DFT results

Calculations on the F_O defect in a TiN(111)/orthorhombic Hf0.5Zr0.5O2/TiN(111) capacitor (1.1 Å from the electrode's outer plane at interface 1, at a site bonded to 3 Ti + 1 Zr, 6.3×10¹³ per cm²) with HSE (remark: one site in one model; includes another atom's leaving its site; run without spin; not checked against measurements) yield a defect formation energy, E_F set by the metal electrode, μ from the total energies of the F2 and O2 molecules of 0.73 eV.
Calculations on Ga in place of one Pt atom 4.0 Å below the Si-terminated PtSi(011) surface (axes b < a < c) with RPBE on rescaled rev-vdW-DF2 geometries (remark: the same calculation in rev-vdW-DF2 missed its lab check on pure metals) yield an energy change on replacing one platinum atom with gallium drawn from gaseous GaH3 less 3/2 H2, the removed atom going to solid platinum of 1.38 eV.
With GGA-PBEsol, we obtain for polar orthorhombic (Pca21) HfO2 with In on 6.25% of the cation sites and Ta on 6.25% of the cation sites (stress-free, one quasi-random Hf28In2Ta2O64 cell, uniform polarization reversal through the tetragonal structure) (remark: not checked against measurements) an energy barrier to polarisation reversal, ΔE_b of 75.8 meV per formula unit, a relative energy of the reversed state (initial state = 0, dopants not redistributed) of -1.5 meV per formula unit and a P_s along c (ΔP/2) of 54.0 μC cm⁻².
Calculations on B migration by the interstitial mechanism in C54 TiSi2 (Fddd) (path: the lowest for long-range travel along one line) with GGA-PBEsol (remark: not checked against measurements) yield a lowest eigenvalue of the saddle-point elastic dipole tensor relative to the orientation-averaged ground state (positive for lattice expansion) of -0.6 eV, an intermediate principal value of the saddle-point elastic dipole tensor relative to the orientation-averaged ground state (positive = expansive) of 4.1 eV and a largest eigenvalue of ΔP_ij = P_ij(saddle) − ⟨P_ij(ground state)⟩ averaged over orientations (positive for lattice expansion) of 8.5 eV.
Calculations on an O atom (bonded to 3 In at 2.07 to 2.13 Å) in amorphous In-Ga oxide (In:Ga = 3:1) (defect-free, quenched sample 2) with r²SCAN (remark: such values missed their lab check; a learned potential made the glass) yield a ¹⁷O quadrupole coupling constant (C_Q) of 5.97 MHz and a η (EFG) of 0.40.
With r²SCAN, we obtain for an O atom (neighbours Ga at 1.86 Å (which has 4 O), Zn at 1.98 Å (4 O), Zn at 2.24 Å (4 O), In at 2.25 Å (5 O); 2.43 Å from the defect) at an O vacancy (charge +2; the missing O was bonded to 2 In, 1 Ga and 1 Zn; nearest metals Ga at 2.1 Å, In at 2.4 Å, Zn at 2.6 Å, In at 2.8 Å and Zn at 3.2 Å) in amorphous form of InGaZnO4 (remark: such values missed their lab check; a learned potential made the glass; includes a lasting rearrangement of the glass) a ¹⁷O quadrupole coupling constant (C_Q) of 2.59 MHz and a η (EFG) of 0.67.
Calculations on WS2 (4 ML, layer sequence AbA BcB AbA BcB) (sites lettered from the bottom, anions in capitals) with r2SCAN+rVV10 (remark: not checked against measurements) yield a valence band edge E_v at the zone centre relative to the vacuum above the top surface of -5.371 eV, a contribution of layer 1 from the bottom to the valence band maximum of 11 %, a contribution of layer 2 from the bottom to the valence band maximum of 43 %, a contribution of layer 3 from the bottom to the valence band maximum of 37 %, a contribution of layer 4 from the bottom to the valence band maximum of 10 % and an E_C − E_vac,top at 0.53 of the Γ→K path of -4.063 eV.
Calculations on SiI3OC(CH3)(CHC(CH3)(O))* → acac* + SiI3* on Co/Si-terminated CoSi(100) (acac: acetylacetonate) with harmonic transition-state theory on rev-vdW-DF2 (remark: this method missed its lab check on barriers; only an estimate, as no saddle converged; further bonds break past the saddle) yield a log10 of the backward rate constant in site⁻¹ s⁻¹ at 300 °C and unit coverages of -2.7 and a log10 of the probability of reaction per surface impingement from the gas at 300 °C of 0.0.
With transition-state theory on PBE0-D3(BJ) with Lindemann falloff, we obtain for the gas-phase reaction Al(CH3)BrCl → AlBr + CH3Cl (remark: the same calculation in ωB97M-V missed its lab check on main-group rates) a log₁₀ of the unimolecular rate constant k_uni (s⁻¹) at 300 °C in 100 Pa of N2 of -24.4.
Calculations on ScAuGe (P63mc) (r2SCAN structure) with r²SCAN (remark: its Fermi surface is small, so slight doping could change this greatly) yield a G/A (ballistic) across (0001) of 0.0465 ×10¹⁵ S/m², a G/A (ballistic) across (10-10) of 0.0505 ×10¹⁵ S/m², a G/A (ballistic) across (11-20) of 0.0499 ×10¹⁵ S/m² and a G/A (ballistic) across (10-11) of 0.0507 ×10¹⁵ S/m².
With r²SCAN, we obtain for the V(O) defect in ZnO (in its lowest form at each charge) (remark: not checked against measurements) a P_min (q = +2, E_F at VBM), lowest principal value of the elastic dipole tensor P_ij (P > 0 for expansion) of 12.0 eV, an elastic dipole P_mid (intermediate eigenvalue, positive for outward expansion of the crystal), charge +2, E_F = VBM of 14.7 eV and a largest principal elastic dipole component, q = +2, Fermi level referenced to and set at the VBM (positive sign for lattice dilation) of 14.7 eV.
With rev-vdW-DF2, we obtain for BHCl* dissociation to BCl* + H* at the (0001) surface of ruthenium a length of the breaking B-H bond in the transition state of 1.81 Å, a magnitude of the TS imaginary frequency with the slab atoms held fixed of 309 cm-1 and a q_ads(TS), net Bader charge of -0.15 e.